DFT results

| Formula | Symmetry | System | experiment | Theory | Result |
|---|---|---|---|---|---|
| Ag₃PSe₄ | Pmn2₁ | - | - | DFT (r2SCAN) | density ρ 5.71 g/cc; energy relative to the most stable decomposition products 2 meV/atom; cohesive energy Ec 2.92 eV/atom |
| In₂Pd (110) surface | Fm3̄m | - | - | DFT (r2SCAN) | surface energy σ 0.90 J m-2 |
| CaCu5-type Ni₅Y (303̄1) surface | - | - | - | DFT (r2SCAN) | E_vac − EF 3.96 eV |
| MgCN₂ | R3̄m | - | - | derived from r2SCAN and from AFQMC on cohesion (with the RPA's size correction) | atomization energy per unit volume calculated with AFQMC 0.497 eV/Å³ |
| C40 TaSi2 | P6422 | (10-12) surface | TaSi2 (P6222): work function = 4.71 eV (298 K) | DFT (r2SCAN) | E_vac − EF 4.87 eV |
| Al₄FeMn₃ | P4/mmm | - | - | DFT (r2SCAN) | B0 105 GPa |
| Sr₂OTe | P4/nmm | - | - | HSEsol | mean atomic volume 26.3 Å3/atom |
| Ca2Sb2O7 | Imma | - | - | hybrid DFT (HSE06) | theoretical minimum vertical gap between the valence and conduction bands 4.05 eV |